First-principles data

When a neutral titanium vacancy defect (site 2 of 2) in ordered Hf0.25Zr0.25Ti0.5N [I-4m2, tetragonal] (32-atom cell) is calculated with DFT-r2SCAN, the mean outward shift of the defect site's first shell of neighbours is 0.102 Å and the largest shift of a host atom is 0.104 Å. We ran DFT-PBEsol on a neutral tin-on-germanium antisite defect (site 2 of 3) in C3Ge3Si4Sn2 [P3m1, trigonal] (36-atom cell) and found that its mean outward shift of the defect site's first shell of neighbours is 0.124 Å and its largest shift of a host atom is 0.149 Å. We ran DFT-r2SCAN on a neutral sodium vacancy defect in NaPSn [P63mc, hexagonal] (24-atom cell) and found that its mean outward shift of the defect site's first shell of neighbours is 0.040 Å and its largest shift of a host atom is 0.069 Å. When a neutral Ti vacancy (5-fold site) in BaSrTi2O6 [P4mm] (30-atom cell) is calculated with DFT-PBE, the mean outward shift of the defect site's first shell of neighbours is 0.161 Å and the largest shift of a host atom is 0.244 Å. We ran DFT-PBEsol on a neutral aluminum vacancy defect (site 2 of 3) in ordered Ga0.5Al1.5O3 [R3, rhombohedral] (40-atom cell) and found that its mean outward shift of the defect site's first shell of neighbours is 0.177 Å and its largest shift of a host atom is 0.230 Å. We ran DFT-r2SCAN on a neutral selenium vacancy defect in LuSe2Tl [R-3m, rhombohedral] (28-atom cell) and found that its mean outward shift of the defect site's first shell of neighbours is 0.155 Å and its largest shift of a host atom is 0.416 Å. We ran DFT-r2SCAN on a neutral O vacancy (site 3 of 4) in Ge3SiO8 [C2] (24-atom cell) and found that its mean outward shift of the defect site's first shell of neighbours is -0.289 Å and its largest shift of a host atom is 0.509 Å. We ran DFT-r2SCAN on a neutral oxygen vacancy defect (next to 3 Al) in sillimanite (Al2O5Si) (32-atom cell) and found that its mean outward shift of the defect site's first shell of neighbours is -0.085 Å and its largest shift of a host atom is 0.262 Å. We ran DFT-r2SCAN on a neutral Nb-on-Ti antisite (14-fold site) in Ti5Nb [P6/mmm] (36-atom cell) and found that its mean outward shift of the defect site's first shell of neighbours is 0.005 Å and its largest shift of a host atom is 0.006 Å. When a neutral phosphorus-on-aluminum antisite defect in Al4N3P [P-43m, cubic] (32-atom cell) is calculated with DFT-PBEsol, the mean outward shift of the defect site's first shell of neighbours is -0.130 Å and the largest shift of a host atom is 0.259 Å. We ran DFT-PBEsol on a neutral oxygen vacancy defect (next to 1 Pb and 2 Ti) in O8PbTi3 [Cmmm, orthorhombic] (24-atom cell) and found that its mean outward shift of the defect site's first shell of neighbours is -0.044 Å and its largest shift of a host atom is 0.868 Å. When a neutral tungsten-on-tantalum antisite defect in N3TaTiW [P3, trigonal] (36-atom cell) is calculated with DFT-PBEsol, the mean outward shift of the defect site's first shell of neighbours is -0.032 Å and the largest shift of a host atom is 0.032 Å.